Relaxed structures from a DFT study of MoO2Cl2 adsorbed on Mo(321) precovered with 7.2 CO per nm²

They can include metastable forms and reference structures, such as a clean host or a free molecule. Learned potentials proposed many of the starting structures, and made any amorphous part.

A slab (C8Cl2Mo67O10), relaxed in rev-vdW-DF2 with the first 30 atoms held:
87
Lattice="9.9571 0 0 -1.9914 11.1768 0 0 0 25" pbc="T T F"
Mo 0 0 6
Mo 7.966 1.863 6
Mo 5.974 3.726 6
Mo 3.983 5.588 6
Mo 1.991 7.451 6
Mo 0 9.314 6
Mo 2.987 0.532 6.841
Mo 0.996 2.395 6.841
Mo 8.961 4.258 6.841
Mo 6.97 6.121 6.841
Mo 4.978 7.983 6.841
Mo 2.987 9.846 6.841
Mo 5.974 1.065 7.683
Mo 3.983 2.927 7.683
Mo 1.991 4.79 7.683
Mo 0 6.653 7.683
Mo 7.966 8.516 7.683
Mo 5.974 10.379 7.683
Mo 8.961 1.597 8.525
Mo 6.97 3.46 8.525
Mo 4.978 5.322 8.525
Mo 2.987 7.185 8.525
Mo 0.996 9.048 8.525
Mo -0.996 10.911 8.525
Mo 3.983 0.266 9.366
Mo 1.991 2.129 9.366
Mo 0 3.992 9.366
Mo 7.966 5.854 9.366
Mo 5.974 7.717 9.366
Mo 3.983 9.58 9.366
Mo 6.965 0.812 10.16
Mo 4.957 2.647 10.166
Mo 2.979 4.526 10.216
Mo 1.004 6.385 10.218
Mo -1.002 8.231 10.192
Mo 6.967 10.109 10.21
Mo 8.017 3.207 11.037
Mo 5.996 5.059 11.039
Mo 0.013 10.633 11.041
Mo 0.047 1.341 11.055
Mo 4.023 6.935 11.078
Mo 2.024 8.784 11.052
Mo 2.992 1.805 11.947
Mo 1.06 3.715 11.912
Mo 6.996 7.403 11.877
Mo 5.007 9.319 11.88
Mo 3.023 11.146 11.903
Mo -0.932 5.572 11.961
Mo 8.05 0.584 12.63
Mo 5.943 2.356 12.666
Mo 3.956 4.213 12.682
Mo -0.014 7.943 12.737
Mo 7.986 9.754 12.732
Mo 2.14 6.178 12.793
Mo 6.776 4.675 13.499
Mo 9.015 3.156 13.582
Mo 5.025 6.664 13.613
Mo 0.828 10.28 13.597
Mo 0.823 1.004 13.704
Mo 3.053 8.761 13.653
Mo 5.99 9.135 14.26
Mo 4.09 1.57 14.357
C 7.162 2.382 14.414
Mo 1.978 3.43 14.4
Mo 7.989 7.149 14.359
C 7.084 11.046 14.401
C 1.29 7.893 14.48
Mo 6.493 0.171 14.586
C 8.543 5.023 14.567
Mo 0.554 5.704 14.656
C 2.562 10.673 14.727
O 5.602 5.257 15.068
Mo 3.675 5.113 15.287
C -0.121 10.507 15.401
C 0.41 1.859 15.491
O 7.071 1.972 15.612
O 3.721 3.116 15.55
O 6.433 10.806 15.554
O 1.062 7.485 15.678
O 8.626 5.687 15.752
Cl 4.051 7.651 15.76
O 4.734 0.13 15.918
C 7.393 8.151 16.035
O -0.415 10.394 16.518
O 0.075 2.024 16.604
Cl 1.616 4.709 16.659
O 7.189 8.44 17.144

A slab (C8Cl2Mo67O10), relaxed in rev-vdW-DF2 with the first 30 atoms held:
87
Lattice="9.9571 0 0 -1.9914 11.1768 0 0 0 25" pbc="T T F"
Mo 0 0 6
Mo 7.966 1.863 6
Mo 5.974 3.726 6
Mo 3.983 5.588 6
Mo 1.991 7.451 6
Mo 0 9.314 6
Mo 2.987 0.532 6.841
Mo 0.996 2.395 6.841
Mo 8.961 4.258 6.841
Mo 6.97 6.121 6.841
Mo 4.978 7.983 6.841
Mo 2.987 9.846 6.841
Mo 5.974 1.065 7.683
Mo 3.983 2.927 7.683
Mo 1.991 4.79 7.683
Mo 0 6.653 7.683
Mo 7.966 8.516 7.683
Mo 5.974 10.379 7.683
Mo 8.961 1.597 8.525
Mo 6.97 3.46 8.525
Mo 4.978 5.322 8.525
Mo 2.987 7.185 8.525
Mo 0.996 9.048 8.525
Mo -0.996 10.911 8.525
Mo 3.983 0.266 9.366
Mo 1.991 2.129 9.366
Mo 0 3.992 9.366
Mo 7.966 5.854 9.366
Mo 5.974 7.717 9.366
Mo 3.983 9.58 9.366
Mo 6.947 0.814 10.153
Mo 4.981 2.66 10.213
Mo 3.002 4.506 10.208
Mo 1.013 6.37 10.203
Mo -0.98 8.258 10.194
Mo 6.977 10.11 10.191
Mo 0.031 1.333 10.997
Mo 2.035 8.76 11.049
Mo 8.004 3.208 11.077
Mo 6.007 5.031 11.071
Mo 4.021 6.906 11.091
Mo 0.019 10.649 11.069
Mo 3.013 1.829 11.909
Mo 1.022 3.673 11.925
Mo -0.964 5.594 11.903
Mo 6.966 7.424 11.872
Mo 5.011 9.34 11.861
Mo 3.01 11.126 11.919
Mo 7.949 0.552 12.609
Mo 5.983 2.339 12.724
Mo 2.031 6.029 12.723
Mo 0.05 7.983 12.654
Mo 7.998 9.831 12.733
Mo 4.038 4.236 12.8
Mo 8.938 2.931 13.523
Mo 5.023 6.742 13.516
Mo 7.042 4.772 13.585
Mo 0.932 10.275 13.594
Mo 0.885 1.042 13.693
Mo 3.037 8.52 13.672
Mo 3.825 1.452 14.284
Mo 6.025 9.154 14.343
C 8.996 0.17 14.387
Mo 0.179 5.481 14.354
Mo 8.034 7.345 14.357
Mo 4.053 11.031 14.443
Mo 1.847 3.441 14.463
O 5.12 4.987 14.566
C 1.826 7.093 14.631
C -0.64 8.829 14.789
Mo 5.491 3.108 15.211
O 3.534 3.048 15.55
O 0.115 9.515 15.488
O 6.292 10.969 15.455
C 1.391 0.997 15.649
C 3.047 9.092 15.623
O 1.262 6.809 15.706
Cl 7.831 3.488 15.759
C 5.778 7.792 15.841
C 0.964 3.983 16.2
C 8.364 6.56 16.193
Cl 5.612 1.063 16.583
O 1.514 0.878 16.801
O 5.491 7.188 16.801
O 2.936 9.155 16.781
O 0.605 4.095 17.299
O 8.483 6.271 17.31

A slab (C8Cl2Mo67O10), relaxed in rev-vdW-DF2 with the first 30 atoms held:
87
Lattice="9.9571 0 0 -1.9914 11.1768 0 0 0 25" pbc="T T F"
Mo 0 0 6
Mo 7.966 1.863 6
Mo 5.974 3.726 6
Mo 3.983 5.588 6
Mo 1.991 7.451 6
Mo 0 9.314 6
Mo 2.987 0.532 6.841
Mo 0.996 2.395 6.841
Mo 8.961 4.258 6.841
Mo 6.97 6.121 6.841
Mo 4.978 7.983 6.841
Mo 2.987 9.846 6.841
Mo 5.974 1.065 7.683
Mo 3.983 2.927 7.683
Mo 1.991 4.79 7.683
Mo 0 6.653 7.683
Mo 7.966 8.516 7.683
Mo 5.974 10.379 7.683
Mo 8.961 1.597 8.525
Mo 6.97 3.46 8.525
Mo 4.978 5.322 8.525
Mo 2.987 7.185 8.525
Mo 0.996 9.048 8.525
Mo -0.996 10.911 8.525
Mo 3.983 0.266 9.366
Mo 1.991 2.129 9.366
Mo 0 3.992 9.366
Mo 7.966 5.854 9.366
Mo 5.974 7.717 9.366
Mo 3.983 9.58 9.366
Mo 6.941 0.811 10.146
Mo 4.973 2.652 10.177
Mo 2.997 4.529 10.219
Mo 1.013 6.383 10.212
Mo -0.996 8.243 10.201
Mo 6.977 10.104 10.184
Mo 0.034 1.325 10.975
Mo 8 3.209 11.037
Mo 6.017 5.067 11.098
Mo 4.033 6.93 11.088
Mo 2.033 8.788 11.071
Mo 0.02 10.641 11.058
Mo 2.99 1.828 11.9
Mo 1.018 3.705 11.905
Mo 7.005 7.413 11.912
Mo 5.006 9.311 11.855
Mo 3.006 11.149 11.937
Mo -0.933 5.601 11.969
Mo 8.002 0.54 12.577
Mo 5.975 2.381 12.708
Mo 3.986 4.191 12.675
Mo 0.095 7.955 12.711
Mo 7.967 9.79 12.747
Mo 2.141 6.071 12.781
Mo 8.984 2.99 13.457
Mo 0.843 1.047 13.644
Mo 5.031 6.666 13.623
Mo 0.765 10.333 13.61
Mo 6.914 4.654 13.661
Mo 3.074 8.782 13.677
Mo 4.013 1.617 14.311
Mo 5.881 9.181 14.27
Mo 1.916 3.373 14.377
Mo 7.992 7.276 14.417
C 1.492 7.574 14.413
C 7.038 11.152 14.388
Mo 0.326 5.604 14.454
Mo 6.56 0.254 14.626
C 7.068 2.784 14.64
C -0.794 8.962 14.569
C 2.581 10.703 14.625
O 5.485 5.234 15.041
Mo 3.559 5.122 15.269
O -0.192 9.704 15.41
O 3.674 3.157 15.544
C 1.105 1.279 15.648
O 1.147 7.261 15.595
O 6.456 10.84 15.564
O 7.112 2.078 15.683
O 4.745 0.255 15.788
C 8.251 5.77 15.777
Cl 4.109 7.746 15.772
C 7.303 8.009 16.166
Cl 1.37 4.534 16.518
O 1.14 1.209 16.808
O 8.158 5.127 16.759
O 7.065 8.309 17.261

A slab (C8Cl2Mo67O10), relaxed in rev-vdW-DF2 with the first 30 atoms held:
87
Lattice="9.9571 0 0 -1.9914 11.1768 0 0 0 25" pbc="T T F"
Mo 0 0 6
Mo 7.966 1.863 6
Mo 5.974 3.726 6
Mo 3.983 5.588 6
Mo 1.991 7.451 6
Mo 0 9.314 6
Mo 2.987 0.532 6.841
Mo 0.996 2.395 6.841
Mo 8.961 4.258 6.841
Mo 6.97 6.121 6.841
Mo 4.978 7.983 6.841
Mo 2.987 9.846 6.841
Mo 5.974 1.065 7.683
Mo 3.983 2.927 7.683
Mo 1.991 4.79 7.683
Mo 0 6.653 7.683
Mo 7.966 8.516 7.683
Mo 5.974 10.379 7.683
Mo 8.961 1.597 8.525
Mo 6.97 3.46 8.525
Mo 4.978 5.322 8.525
Mo 2.987 7.185 8.525
Mo 0.996 9.048 8.525
Mo -0.996 10.911 8.525
Mo 3.983 0.266 9.366
Mo 1.991 2.129 9.366
Mo 0 3.992 9.366
Mo 7.966 5.854 9.366
Mo 5.974 7.717 9.366
Mo 3.983 9.58 9.366
Mo 6.964 0.805 10.188
Mo 4.974 2.66 10.176
Mo 2.982 4.537 10.205
Mo 1.016 6.376 10.207
Mo -0.969 8.226 10.19
Mo 6.992 10.101 10.195
Mo 0.02 1.338 11.016
Mo 7.975 3.204 11.034
Mo 6.014 5.056 11.07
Mo 4.01 6.89 11.078
Mo 2.039 8.757 11.078
Mo 0.061 10.631 11.072
Mo 3.014 1.839 11.892
Mo 1.011 3.699 11.887
Mo 8.963 5.546 11.928
Mo 6.996 7.425 11.876
Mo 4.989 9.332 11.918
Mo 3.017 11.175 11.881
Mo 8.049 0.524 12.673
Mo 6 2.396 12.712
Mo 4.003 4.207 12.687
Mo 0.078 7.925 12.7
Mo 8.006 9.773 12.664
Mo 2.034 6.067 12.862
Mo 5.062 6.681 13.494
Mo 3.076 8.618 13.53
Mo 1.003 0.962 13.612
Mo 1.048 10.258 13.611
Mo 8.947 2.926 13.656
Mo 6.816 4.782 13.704
Mo 3.895 1.649 14.299
Mo 1.888 3.472 14.328
Mo 6.056 9.269 14.297
Mo 5.888 0.004 14.444
C 7.197 1.893 14.433
Mo -0.158 5.314 14.415
Mo 8.024 7.292 14.376
C 7.369 11.066 14.466
C -0.383 8.673 14.708
O 1.88 5.468 14.978
Mo 3.879 4.999 15.166
C 1.586 0.997 15.54
O 0.21 9.415 15.503
O 6.871 1.443 15.598
O 3.508 3.087 15.628
C 9.332 3.13 15.647
O 6.905 10.72 15.601
Cl 4.035 7.445 15.668
Cl 6.084 4.547 16.096
C 7.252 7.934 16.127
C 2.98 10.384 16.088
C -0.825 5.934 16.24
O 1.785 0.911 16.686
O 9.413 2.982 16.802
O 2.522 10.024 17.087
O 6.899 8.168 17.209
O -0.953 6.023 17.392

A slab (C8Cl2Mo67O10), relaxed in rev-vdW-DF2 with the first 30 atoms held:
87
Lattice="9.9571 0 0 -1.9914 11.1768 0 0 0 25" pbc="T T F"
Mo 0 0 6
Mo 7.966 1.863 6
Mo 5.974 3.726 6
Mo 3.983 5.588 6
Mo 1.991 7.451 6
Mo 0 9.314 6
Mo 2.987 0.532 6.841
Mo 0.996 2.395 6.841
Mo 8.961 4.258 6.841
Mo 6.97 6.121 6.841
Mo 4.978 7.983 6.841
Mo 2.987 9.846 6.841
Mo 5.974 1.065 7.683
Mo 3.983 2.927 7.683
Mo 1.991 4.79 7.683
Mo 0 6.653 7.683
Mo 7.966 8.516 7.683
Mo 5.974 10.379 7.683
Mo 8.961 1.597 8.525
Mo 6.97 3.46 8.525
Mo 4.978 5.322 8.525
Mo 2.987 7.185 8.525
Mo 0.996 9.048 8.525
Mo -0.996 10.911 8.525
Mo 3.983 0.266 9.366
Mo 1.991 2.129 9.366
Mo 0 3.992 9.366
Mo 7.966 5.854 9.366
Mo 5.974 7.717 9.366
Mo 3.983 9.58 9.366
Mo 6.966 0.812 10.161
Mo 4.957 2.647 10.166
Mo 2.98 4.526 10.216
Mo 1.005 6.386 10.218
Mo -1.002 8.231 10.192
Mo 6.967 10.11 10.21
Mo 8.017 3.207 11.038
Mo 5.997 5.059 11.039
Mo 0.014 10.633 11.041
Mo 0.048 1.342 11.055
Mo 4.024 6.935 11.078
Mo 2.025 8.784 11.052
Mo 2.992 1.805 11.946
Mo 1.06 3.715 11.913
Mo 6.997 7.403 11.878
Mo 5.009 9.319 11.879
Mo 3.024 11.146 11.904
Mo -0.931 5.573 11.961
Mo 8.05 0.584 12.633
Mo 5.944 2.357 12.667
Mo 3.958 4.214 12.682
Mo -0.013 7.943 12.737
Mo 7.986 9.755 12.732
Mo 2.141 6.179 12.793
Mo 6.778 4.678 13.5
Mo 9.014 3.157 13.583
Mo 5.027 6.665 13.613
Mo 0.83 10.28 13.595
Mo 0.823 1.003 13.706
Mo 3.057 8.761 13.653
Mo 5.991 9.135 14.262
Mo 4.089 1.574 14.354
C 7.162 2.382 14.414
Mo 1.979 3.431 14.401
Mo 7.993 7.149 14.361
C 7.085 11.045 14.403
C 1.29 7.9 14.48
Mo 6.5 0.168 14.589
C 8.544 5.022 14.572
Mo 0.554 5.709 14.656
C 2.565 10.677 14.72
O 5.603 5.259 15.069
Mo 3.676 5.114 15.286
C -0.117 10.518 15.399
C 0.409 1.862 15.492
O 7.075 1.972 15.613
O 3.72 3.117 15.551
O 6.437 10.805 15.557
O 1.064 7.49 15.678
O 8.625 5.684 15.756
Cl 4.053 7.652 15.76
O 4.738 0.138 15.91
C 7.401 8.155 16.037
O -0.411 10.406 16.516
O 0.075 2.029 16.604
Cl 1.618 4.714 16.66
O 7.203 8.447 17.146

A slab (C8Mo66O8), relaxed in rev-vdW-DF2 with the first 30 atoms held:
82
Lattice="9.9571 0 0 -1.9914 11.1768 0 0 0 25" pbc="T T F"
Mo 0 0 6
Mo 7.966 1.863 6
Mo 5.974 3.726 6
Mo 3.983 5.588 6
Mo 1.991 7.451 6
Mo 0 9.314 6
Mo 2.987 0.532 6.841
Mo 0.996 2.395 6.841
Mo 8.961 4.258 6.841
Mo 6.97 6.121 6.841
Mo 4.978 7.983 6.841
Mo 2.987 9.846 6.841
Mo 5.974 1.065 7.683
Mo 3.983 2.927 7.683
Mo 1.991 4.79 7.683
Mo 0 6.653 7.683
Mo 7.966 8.516 7.683
Mo 5.974 10.379 7.683
Mo 8.961 1.597 8.525
Mo 6.97 3.46 8.525
Mo 4.978 5.322 8.525
Mo 2.987 7.185 8.525
Mo 0.996 9.048 8.525
Mo -0.996 10.911 8.525
Mo 3.983 0.266 9.366
Mo 1.991 2.129 9.366
Mo 0 3.992 9.366
Mo 7.966 5.854 9.366
Mo 5.974 7.717 9.366
Mo 3.983 9.58 9.366
Mo 6.968 0.799 10.198
Mo 4.977 2.662 10.186
Mo 3 4.52 10.221
Mo 1.024 6.368 10.201
Mo -0.969 8.229 10.188
Mo 6.986 10.104 10.206
Mo 0.022 1.335 11.035
Mo 7.995 3.17 11.027
Mo 6.014 5.039 11.074
Mo 4.028 6.899 11.075
Mo 2.046 8.774 11.065
Mo 0.048 10.641 11.068
Mo 3.034 1.855 11.904
Mo 1.037 3.682 11.926
Mo -0.987 5.535 11.891
Mo 6.98 7.435 11.886
Mo 4.996 9.327 11.936
Mo 3.019 11.173 11.902
Mo 8.024 0.507 12.73
Mo 5.98 2.409 12.713
Mo 0.114 7.938 12.661
Mo 8.014 9.759 12.679
Mo 3.99 4.257 12.788
Mo 2.028 6.085 12.755
Mo 6.923 4.815 13.506
Mo 5.027 6.634 13.5
Mo 3.078 8.5 13.506
Mo 0.955 1.037 13.64
Mo 0.996 10.308 13.57
Mo 8.869 2.928 13.654
Mo 3.845 1.569 14.285
Mo 0.054 5.302 14.334
Mo 7.999 7.249 14.286
C 7.127 1.872 14.442
Mo 2.022 3.676 14.369
Mo 6.032 9.27 14.388
Mo 3.867 11.142 14.468
C 7.365 11.067 14.471
C -0.497 8.778 14.604
C 1.82 1.624 15.281
O 0.039 9.545 15.425
C 3.183 9.584 15.527
O 6.787 1.425 15.621
C 9.019 3.452 15.634
O 6.947 10.69 15.623
C 6.635 7.526 15.716
O 2.804 8.52 15.934
O 2.566 2.292 16.069
C -0.009 6.35 16.101
O 5.738 7.914 16.42
O 8.936 3.45 16.797
O 0.081 6.842 17.143
